Calculated properties

[r²SCAN] YWN3 (C2/c), (110) surface: surface formation energy = 1.10 J/m^2
[r²SCAN] SnBeCuNaS₄ (I4̄, no. 82), (1 0 1)-oriented surface (remark: may be polar): surface formation energy = 0.35 J/m^2
[r2SCAN+rVV10] HgBa₂Se₂ (P4/nmm, no. 129), (0 0 1)-oriented surface: surface formation energy = 0.36 J/m^2
[r2SCANh] Mo₂KO₅ (Immm, no. 71): heat of formation = -1.95 eV atom⁻¹
[r2SCAN+rVV10] MoTaSn₂Be₄Ag₈Te₁₆ (P1, no. 1) (remark: the magnetic order is undecided): magnetization M = 0.09 μB/atom
[r²SCAN] cubic BAs, (2 1 1)-oriented surface (remark: may be polar): surface formation energy = 1.91 J/m^2
[r2SCAN+rVV10] TiSiS (P4/nmm, no. 129): K0 = 142 GPa
[HSE] Al₂GaScN₄ (Cmc2₁, no. 36): theoretical minimum vertical gap between the valence and conduction bands = 4.69 eV, crystal density = 4.04 g/cm^3, decomposition energy ΔEd (compound minus competing phases) = 124 meV atom⁻¹
[r²SCAN] Mo₃Gd₂O₁₂ (Ia3̄d, no. 230): G-modulus = 15 GPa, Young's modulus E = 39 GPa
[r²SCAN] InIrRuHf (P4₂/mmc, no. 131): theoretical band gap = 0.00 eV
[GGA-PBEsol] Nb₂MnO₃ (P4/mmm, no. 123): G-modulus = 129 GPa, Young's modulus E = 329 GPa
[r²SCAN] La₂KSb₃O₁₁ (Pn3̄, no. 201): heat of formation = -2.28 eV atom⁻¹